Simulation summary

With r²SCAN, we obtain for MgZnHfTiN4 [P2/m] (-1.2% biaxial strain in the (001) plane) a lattice constant a of 5.248 Å, a lattice constant b of 3.074 Å, a lattice constant c of 5.392 Å, a density of 7.502 g/cm³, a mean distance to the nearest neighbour of 2.130 Å and a shortest distance from Hf to its first shell of neighbours of 2.163 Å.
In experiments on unstrained HfO2 (phase not stated), the density is 10.2 g/cm³. Calculations on ferroelectric orthorhombic HfO2 (-1% biaxial strain in the (001) plane) with r²SCAN yield a lattice constant a of 5.194 Å, a lattice constant b of 4.980 Å, a lattice constant c of 5.091 Å, a density of 10.62 g/cm³, a mean distance to the nearest neighbour of 2.052 Å and a shortest distance from Hf to its first shell of neighbours of 2.022 Å.